When NaH₂AsO₄ (space group Cc, no. 9) is calculated with r²SCAN+rVV10, the computed smallest direct gap is 4.58 eV.